HSE06 gives tetragonal Sr2VWO6 (space group I4/m) a theoretical smallest direct gap of 1.45 eV and a theoretical density of 6.78 g/cm3.
HSE06 predicts that triclinic Na2W4O13 (space group P-1) has a theoretical smallest direct gap of 3.85 eV.
HSE06 gives rhombohedral Mn3WO6 (space group R3) a theoretical smallest direct gap of 2.94 eV.
r²SCAN gives rhombohedral KZn4Sb3O12 (space group R3) a theoretical smallest direct gap of 2.67 eV.
HSE06 gives Li2WO4-IV (space group C2/c) a theoretical smallest direct gap of 5.36 eV.
PBE predicts that Ba2YInSe2S3 (space group Cmc21) has a theoretical smallest direct gap of 1.49 eV.
HSE06 predicts that orthorhombic ordered Mg0.5Zn0.5S (space group Pna21) has a theoretical smallest direct gap of 4.03 eV.
r2SCAN+rVV10 gives trigonal MgMn2As2 (space group P-3m1) a theoretical smallest direct gap of 1.13 eV.
r2SCANh predicts that corundum-type Lu2S3 has a theoretical smallest direct gap of 3.83 eV, a theoretical density of 6.24 g/cm3 and a formation energy ΔEcp relative to the most competing phases of 13 meV per atom. Experimentally, it has a density of 6.26 g/cm³ (corundum).
HSE06 gives orthorhombic Li4CO4 (space group Cmcm) a theoretical smallest direct gap of 8.03 eV.
HSE06 gives orthorhombic BaYCuS3 (space group Cmcm) a theoretical smallest direct gap of 2.41 eV, a theoretical density of 4.61 g/cm3 and a formation energy ΔEcp relative to the most competing phases of -65 meV per atom.
r²SCAN gives cubic CsBeAsO4 (space group F-43m) a theoretical smallest direct gap of 4.93 eV.
HSE06 predicts that cubic Cs2NaTlBr6 (space group Fm-3m) has a theoretical smallest direct gap of 1.93 eV.
HSE06 predicts that rhombohedral Sb2PoTe2 (space group R-3m) has a theoretical smallest direct gap of 0.13 eV.
r2SCAN+rVV10 gives CrVO4-III a theoretical smallest direct gap of 2.17 eV.
HSE06 gives Tl2CdBr4 (space group P21) a theoretical smallest direct gap of 3.98 eV.
r2SCAN+U gives rhombohedral Co3MnO6 (space group R3) a theoretical smallest direct gap of 1.42 eV.
r2SCAN+D4 predicts that rhombohedral (PCl3)(P4O10) (space group R3) has a theoretical smallest direct gap of 4.61 eV.
HSE06 predicts that tetragonal CsLaTiO4 (space group P4/nmm) has a theoretical smallest direct gap of 4.19 eV, a theoretical density of 5.58 g/cm3 and a formation energy ΔEcp relative to the most competing phases of 40 meV per atom.
r2SCAN+rVV10 predicts that monoclinic Cm3O2Cl5 (space group P21/m) has a theoretical smallest direct gap of 3.05 eV.
HSE06 gives tetragonal BaMgAsH (space group P4/nmm) a theoretical smallest direct gap of 2.10 eV.
r2SCAN+U predicts that rhombohedral MgMnAl2O6 (space group R3) has a theoretical smallest direct gap of 2.61 eV.
HSE06 gives monoclinic TlScZrS6 (space group C2/m) a theoretical smallest direct gap of 1.87 eV.
r²SCAN gives cubic HfNbF6 (space group Fm-3m) a theoretical smallest direct gap of 1.74 eV.